Calculated properties

Within r²SCAN ΔSCF, a Ga atom (with a share of the trapped electrons; neighbours O at 1.85, 1.86 and 1.90 Å; nearest metal In at 2.60 Å; 3.16 Å from the defect) at interstitial H (charge -1; as a hydroxyl; nearest metals Ga at 2.6 Å, In at 2.7 Å, Ga at 2.8 Å, Ga at 2.9 Å and Ga at 3.2 Å) in amorphous indium-gallium oxide (1:5 In:Ga) (remark: not checked against measurements; a learned potential made the glass; metals trap two of the electrons, and in HSE06 such forms are almost never as stable as charge +1; includes a lasting rearrangement of the glass; without the cell's charged background, about 0.2 eV higher per unit of positive charge) is found to have a ΔBE(Ga 2p) relative to the Ga mean in the defect-free film of -0.85 eV.
Within LAK ΔSCF on r²SCAN geometries, a Ga atom (neighbours O at 1.82, 1.86, 1.88 and 1.92 Å; nearest metal Zn at 2.94 Å; 3.13 Å from the defect) at interstitial H (charge +1; as a hydroxyl; nearest metals Ga at 2.4 Å, Zn at 2.6 Å, Ga at 2.6 Å, Zn at 3.1 Å and Ga at 3.1 Å) in amorphous gallium-zinc oxide (5:1 Ga:Zn) (remark: not checked against measurements; a learned potential made the glass; includes a lasting rearrangement of the glass; without the cell's charged background, about 0.2 eV higher per unit of positive charge) is found to have a ΔBE(Ga 2p) relative to the Ga mean in the defect-free film of 0.25 eV.
Within r²SCAN ΔSCF, the metal atom (of those within 4 Å) whose 1s level changes most at an O vacancy (charge +2) in amorphous gallium-zinc oxide (1:2 Ga:Zn) (remark: not checked against measurements; a learned potential made the glass; without the cell's charged background, about 0.2 eV higher per unit of positive charge; some sites include a lasting rearrangement of the glass) is found to have a mean Ga 2p core-level binding-energy shift over 6 Ga sites (relative to the Ga mean in the defect-free film) of 0.40 eV, a minimum Ga 2p core-level shift (CLS) across 6 Ga sites, referenced to the mean Ga binding energy in the defect-free film of -0.33 eV, a Ga 2p binding energy minus its mean over Ga atoms in the defect-free film, highest of 6 sites where the atom in question is Ga of 0.95 eV, an average Ga 2p binding energy shift of the 3 Ga atoms coordinated by 3 O, with respect to the Ga average in the defect-free film of 0.77 eV and an average Ga 2p binding energy shift of the 3 Ga atoms coordinated by 4 O, with respect to the Ga average in the defect-free film of 0.02 eV.
Within r²SCAN ΔSCF, a Ga atom (neighbours O at 1.83, 1.96, 2.05 and 2.07 Å; H at 1.68 Å; nearest metal Ga at 2.94 Å; 1.68 Å from the defect) at an O vacancy holding two H (charge 0; as two H on metals; the missing O was bonded to 1 In and 2 Ga; nearest metals Ga at 2.0 Å, Ga at 2.2 Å, In at 2.3 Å, Ga at 2.8 Å and Ga at 3.5 Å) in amorphous indium-gallium oxide (1:2 In:Ga) (remark: not checked against measurements; a learned potential made the glass) is found to have a ΔBE(Ga 2p) relative to the Ga mean in the defect-free film of -0.06 eV.
Within HSE06 ΔSCF on r²SCAN geometries, the nearest metal to an H on metal at an O vacancy holding two H (charge 0) in Ga2O3 in the amorphous phase (remark: not checked against measurements; a learned potential made the glass) is found to have a mean Ga 2p core-level binding-energy shift over 16 Ga sites (relative to the Ga mean in the defect-free film) of -0.08 eV, a minimum Ga 2p core-level shift (CLS) across 16 Ga sites, referenced to the mean Ga binding energy in the defect-free film of -0.85 eV, a Ga 2p binding energy minus its mean over Ga atoms in the defect-free film, highest of 16 sites where the atom in question is Ga of 0.61 eV, a dispersion (1 s.d.) of gallium 2p core-level shifts among the 16 such sites occupied by gallium of 0.39 eV, a mean Ga 2p binding-energy shift of the 7 sites coordinated by 3 O and 1 H, referenced to the mean for Ga in the defect-free film of -0.14 eV and a mean Ga 2p binding-energy shift of the 7 sites coordinated by 4 O and 1 H, referenced to the mean for Ga in the defect-free film of -0.03 eV.
A Ga atom (neighbours O at 1.87, 1.93, 1.96 and 1.96 Å; H at 1.73 Å; nearest metal Ga at 3.03 Å; 1.72 Å from the defect) at interstitial H (charge -1; as H on metal; nearest metals Ga at 1.7 Å, In at 2.3 Å, Ga at 2.9 Å, Ga at 3.2 Å and In at 3.3 Å) in amorphous In-Ga oxide (In:Ga = 3:1) was studied in r²SCAN ΔSCF (remark: not checked against measurements; a learned potential made the glass; usually not the lowest form at this charge; without the cell's charged background, about 0.2 eV higher per unit of positive charge), where its ΔBE(Ga 2p) relative to the Ga mean in the defect-free film equals -0.61 eV.
Within HSE06 ΔSCF, a Ga atom (bonded to 3 N at 1.96 to 2.09 Å and 1 Ga at 2.65 Å; 1.8 Å from the defect's centre; 6.2 Å into the GaN from the interface at the Ga face (0001) of GaN) at an N vacancy (charge -1; 6.0 Å into the GaN from the interface at the N face (000-1) of GaN) in a stack of Si3N4 on the polar faces of GaN (remark: atoms' shifts narrowly missed their lab check; one small model of the interface) is found to have a Ga 2p BE shift vs. the same atom without the defect of -0.82 eV.
Within HSE06 ΔSCF on r²SCAN geometries, the nearest metal to an H on metal at an O vacancy holding one H (charge -1; with two electrons trapped on metals) in amorphous In-Ga-Zn oxide (In:Ga:Zn = 4:1:1) (remark: not checked against measurements; a learned potential made the glass; without the cell's charged background, about 0.2 eV higher per unit of positive charge; most sites may ionize in a larger cell; some sites aren't minima in HSE06; most sites are probably less stable than at charge +1) is found to have a mean Ga 2p core-level binding-energy shift over 4 Ga sites (relative to the Ga mean in the defect-free film) of -0.13 eV, a minimum Ga 2p core-level shift (CLS) across 4 Ga sites, referenced to the mean Ga binding energy in the defect-free film of -0.27 eV and a Ga 2p binding energy minus its mean over Ga atoms in the defect-free film, highest of 4 sites where the atom in question is Ga of -0.06 eV.
Within r²SCAN ΔSCF, the (V(P)–H(i)) defect complex in GaP (charge +2, atom: Ga with 3 P at 2.29 to 2.30 Å, 2.8 Å from the defect) (remark: such values missed their lab check, which had only other elements; one k-point can split like atoms by about 0.3 eV) is found to have a Ga 2p XPS chemical shift relative to the defect-free host of 1.16 eV, an initial-state Ga 2p binding-energy shift with respect to the pristine crystal of 1.20 eV and a screening contribution to the Ga 2p binding-energy shift with respect to the pristine crystal of -0.04 eV.
Within PBEsol ΔSCF on r²SCAN geometries, As on N's site next to Li on Ga's site in wurtzite GaN (P63mc) (charge 0, atom: Ga with 3 N at 1.93 to 1.94 Å and 1 As at 2.34 Å, 2.3 Å from the defect) (remark: such values missed their lab check, which had only other elements; HSE06 may give another structure) is found to have a Ga 2p XPS chemical shift relative to the defect-free host of -0.09 eV.
A Ga atom (neighbours O at 1.82, 1.83, 1.84 and 1.88 Å; nearest metal Ga at 3.04 Å; 2.37 Å from the defect) at interstitial H (charge +1; as a hydroxyl; nearest metals Ga at 2.4 Å, In at 2.5 Å, Ga at 2.5 Å, Ga at 2.8 Å and Ga at 3.0 Å) in amorphous In-Ga-Zn-O (In:Ga:Zn = 2:3:1) was studied in r²SCAN ΔSCF (remark: not checked against measurements; a learned potential made the glass; includes a lasting rearrangement of the glass; without the cell's charged background, about 0.2 eV higher per unit of positive charge), where its ΔBE(Ga 2p) relative to the Ga mean in the defect-free film equals 0.19 eV.
A Ga atom (neighbours O at 1.82, 1.83, 1.83 and 1.94 Å; nearest metal Ga at 3.00 Å; 3.17 Å from the defect) at interstitial H (charge +1; as a hydroxyl; nearest metals In at 2.5 Å, In at 2.6 Å, In at 2.7 Å, In at 2.7 Å and Ga at 3.2 Å) in amorphous indium-gallium oxide (2:1 In:Ga) was studied in LAK ΔSCF on r²SCAN geometries (remark: not checked against measurements; a learned potential made the glass; without the cell's charged background, about 0.2 eV higher per unit of positive charge), where its ΔBE(Ga 2p) relative to the Ga mean in the defect-free film equals 0.31 eV.
Within r²SCAN ΔSCF, a Ga atom (neighbours O at 1.85, 1.87 and 1.87 Å; H at 1.61 Å; nearest metal Zn at 2.87 Å; 1.61 Å from the defect) at an O vacancy holding one H (charge +1; as H on metal; the missing O was bonded to 2 Ga and 2 Zn; nearest metals Zn at 1.7 Å, Ga at 1.9 Å, Ga at 2.3 Å, Zn at 2.4 Å and Ga at 3.4 Å) in amorphous In-Ga-Zn-O (In:Ga:Zn = 1:3:2) (remark: not checked against measurements; a learned potential made the glass; without the cell's charged background, about 0.2 eV higher per unit of positive charge) is found to have a ΔBE(Ga 2p) relative to the Ga mean in the defect-free film of 0.20 eV.
The nearest metal to an H on metal at an O vacancy holding one H (charge +1) in amorphous Ga-Zn oxide (Ga:Zn = 2:1) was studied in r²SCAN ΔSCF (remark: not checked against measurements; a learned potential made the glass; without the cell's charged background, about 0.2 eV higher per unit of positive charge; some sites include a lasting rearrangement of the glass), where its mean Ga 2p core-level binding-energy shift over 23 Ga sites (relative to the Ga mean in the defect-free film) equals 0.06 eV, its minimum Ga 2p core-level shift (CLS) across 23 Ga sites, referenced to the mean Ga binding energy in the defect-free film equals -0.98 eV, its Ga 2p binding energy minus its mean over Ga atoms in the defect-free film, highest of 23 sites where the atom in question is Ga equals 0.63 eV, its mean Ga 2p binding-energy shift of the 18 sites coordinated by 3 O and 1 H, referenced to the mean for Ga in the defect-free film equals 0.13 eV and its mean Ga 2p binding-energy shift of the 5 sites coordinated by 4 O and 1 H, referenced to the mean for Ga in the defect-free film equals -0.20 eV.
Within r²SCAN ΔSCF, a Ga atom (neighbours O at 1.89, 1.91, 1.99 and 2.06 Å; H at 1.58 Å; nearest metal In at 2.99 Å; 1.58 Å from the defect) at an O vacancy holding one H (charge -1; as H on metal; the missing O was bonded to 2 Ga; nearest metals Ga at 1.9 Å, Ga at 2.3 Å, Zn at 2.6 Å, Ga at 2.9 Å and Zn at 3.0 Å) in amorphous In-Ga-Zn oxide (In:Ga:Zn = 1:4:1) (remark: not checked against measurements; a learned potential made the glass; metals trap two of the electrons, and in HSE06 such forms are almost never as stable as charge +1; without the cell's charged background, about 0.2 eV higher per unit of positive charge) is found to have a ΔBE(Ga 2p) relative to the Ga mean in the defect-free film of -0.15 eV.
Within HSE06 ΔSCF on r²SCAN geometries, a metal with a share of the trapped electrons at an O vacancy holding one H (charge -1; with two electrons trapped on metals) in amorphous InGaZnO4 quenched at 3 K/ps (remark: not checked against measurements; a learned potential made the glass; without the cell's charged background, about 0.2 eV higher per unit of positive charge; some sites may ionize in a larger cell; some sites include a lasting rearrangement of the glass; most sites are probably less stable than at charge +1) is found to have a mean Ga 2p core-level binding-energy shift over 24 Ga sites (relative to the Ga mean in the defect-free film) of -0.53 eV, a minimum Ga 2p core-level shift (CLS) across 24 Ga sites, referenced to the mean Ga binding energy in the defect-free film of -1.01 eV, a Ga 2p binding energy minus its mean over Ga atoms in the defect-free film, highest of 24 sites where the atom in question is Ga of -0.15 eV, a mean In 3d core-level binding-energy shift over 23 In sites (relative to the In mean in the defect-free film) of -0.35 eV, a minimum In 3d core-level shift (CLS) across 23 In sites, referenced to the mean In binding energy in the defect-free film of -0.67 eV and an In 3d binding energy minus its mean over In atoms in the defect-free film, highest of 23 sites where the atom in question is In of 0.11 eV.
Within HSE06 ΔSCF on r²SCAN geometries, the (B(Mg)–Ga(Mg)) defect complex in MgO (charge +2, atom: Ga with 6 O at 1.98 to 2.10 Å, part of the defect) (remark: such values missed their lab check, which had only other elements) is found to have a Ga 2p BE shift referenced to the gallium-on-magnesium defect with charge +1 of 0.05 eV.
Within r²SCAN ΔSCF, a Ga atom (neighbours O at 1.78, 1.85, 1.86 and 2.10 Å; nearest metal Zn at 2.91 Å; 2.61 Å from the defect) at an O vacancy (charge +2; the missing O was bonded to 1 In, 1 Ga and 1 Zn; nearest metals In at 2.1 Å, Zn at 2.3 Å, Ga at 2.6 Å, Ga at 3.7 Å and Ga at 3.9 Å) in amorphous In-Ga-Zn-O (In:Ga:Zn = 1:2:1) (remark: not checked against measurements; a learned potential made the glass; without the cell's charged background, about 0.2 eV higher per unit of positive charge) is found to have a ΔBE(Ga 2p) relative to the Ga mean in the defect-free film of 0.43 eV.
A Ga atom (with a share of the trapped electrons; neighbours O at 1.89, 1.90 and 1.90 Å; nearest metal Zn at 2.42 Å; 1.62 Å from the defect) at an O vacancy (charge 0; the missing O was bonded to 1 Ga and 3 Zn; nearest metals Zn at 1.6 Å, Ga at 1.6 Å, Zn at 2.4 Å, Zn at 2.4 Å and Ga at 3.2 Å) in amorphous gallium-zinc oxide (1:5 Ga:Zn) was studied in r²SCAN ΔSCF (remark: not checked against measurements; a learned potential made the glass), where its ΔBE(Ga 2p) relative to the Ga mean in the defect-free film equals -0.33 eV.
A Ga atom (bonded to 3 N at 2.05 to 2.08 Å and 1 Hf at 2.96 Å; 3.8 Å from the defect's centre; 0.6 Å into the GaN from the interface at the Ga face (0001) of GaN) at an O vacancy (charge 0; 2.5 Å into the amorphous HfO2 from the interface at the Ga face (0001) of GaN) in a stack of HfO2 on GaN(0001) was studied in HSE06 ΔSCF (remark: atoms' shifts narrowly missed their lab check; one small model of the interface; atoms move off their sites), where its Ga 2p BE shift vs. the same atom without the defect equals -1.16 eV.